r²SCAN predicts that SrZnOSe (Cmc21) has a shortest Zn–O bond length of 1.93 Å, a shortest Sr–O bond length of 2.43 Å and a shortest Zn–Se bond length of 2.52 Å.
r²SCAN predicts that Zn2Ag3Cu3 (Pm, No. 6) has a shortest Cu–Zn bond length of 2.58 Å and a shortest Ag–Zn bond length of 2.62 Å.
r²SCAN gives RhCo4 (I4/m, No. 87) a minimum Co–Co interatomic distance of 2.42 Å and a shortest Co–Rh bond length of 2.57 Å.
r²SCAN gives Y6CS5 (C2/m, No. 12) a shortest Y–C bond length of 2.52 Å and a shortest Y–S bond length of 2.74 Å.
r²SCAN predicts that Pt8Ta (I4/mmm, No. 139) has a minimum Pt–Pt interatomic distance of 2.73 Å and a shortest Ta–Pt bond length of 2.75 Å.
r²SCAN predicts that HfCu3Si2 (C2/m) has a minimum Si–Si interatomic distance of 2.24 Å, a shortest Cu–Si bond length of 2.26 Å and a shortest Hf–Si bond length of 2.76 Å.
r²SCAN gives NbCuBi2O6 (P2_1/c, No. 14) a shortest Cu–O bond length of 1.90 Å, a shortest Nb–O bond length of 1.96 Å and a shortest Bi–O bond length of 2.11 Å.
r2SCAN+rVV10 gives PmPr2Rb3S6 (C2/m, No. 12) a shortest Pm–S bond length of 2.85 Å, a shortest Pr–S bond length of 2.88 Å and a shortest Rb–S bond length of 3.32 Å.
r²SCAN predicts that GaSc2Si (P2_1/m, No. 11) has a shortest Ga–Si bond length of 2.48 Å and a shortest Sc–Si bond length of 2.80 Å.
r²SCAN predicts that Au3Pd4Hf (P4/mmm, No. 123) has a shortest Hf–Pd bond length of 2.79 Å and a shortest Pd–Au bond length of 2.79 Å.
r2SCAN+rVV10 gives LaBrCl (Cmcm, No. 63) a shortest La–Cl bond length of 3.01 Å and a shortest La–Br bond length of 3.13 Å.
r²SCAN predicts that SnCuZr4C2 (P-6m2, No. 187) has a shortest Zr–C bond length of 2.30 Å, a shortest Zr–Cu bond length of 2.79 Å and a shortest Zr–Sn bond length of 3.10 Å.
r²SCAN predicts that Y3Pd4Al2 (C2/m) has a shortest Pd–Al bond length of 2.54 Å and a shortest Y–Pd bond length of 2.81 Å.
r²SCAN gives Pr2O5C (Cmcm, No. 63) a shortest C–O bond length of 1.27 Å and a shortest Pr–O bond length of 2.40 Å.
r²SCAN predicts that V2U2O11 (P2_1/c, No. 14) has a shortest V–O bond length of 1.67 Å and a shortest U–O bond length of 1.76 Å.
r²SCAN gives Ca3Cu2Ga4 (C2/m) a shortest Cu–Ga bond length of 2.52 Å and a shortest Ca–Ga bond length of 3.00 Å.
r2SCAN+rVV10 gives Sn3CaCl8 (R-3m, No. 166) a shortest Ca–Cl bond length of 2.76 Å and a shortest Sn–Cl bond length of 2.85 Å.
r2SCAN+rVV10 gives InSn2I5 (I4/mcm) a shortest Sn–I bond length of 3.00 Å and a shortest In–I bond length of 3.69 Å.
r²SCAN gives Pt7Sr2BaB2 (R-3m, No. 166) a shortest Pt–B bond length of 2.18 Å, a minimum Pt–Pt interatomic distance of 2.79 Å, a shortest Ba–Pt bond length of 3.20 Å and a shortest Sr–Pt bond length of 3.30 Å.
r²SCAN gives YSr2GeS5 (Cmc2_1, No. 36) a shortest Ge–S bond length of 2.24 Å, a shortest Y–S bond length of 2.62 Å and a shortest Sr–S bond length of 3.02 Å.
r2SCAN+rVV10 predicts that SnPaS4 (C2/m, No. 12) has a shortest Pa–S bond length of 2.63 Å and a shortest Sn–S bond length of 2.70 Å.
r²SCAN gives Au5Ca6Sb (Immm, No. 71) a shortest Ca–Au bond length of 3.06 Å and a shortest Ca–Sb bond length of 3.18 Å.
r2SCAN+rVV10 gives Nb2AlTe4 (P2_1/c, No. 14) a shortest Al–Te bond length of 2.72 Å and a shortest Nb–Te bond length of 2.82 Å.
r2SCAN+U predicts that FeSr3SbO7 (I4mm, No. 107) has a shortest Sb–O bond length of 1.91 Å, a shortest Fe–O bond length of 1.96 Å and a shortest Sr–O bond length of 2.35 Å.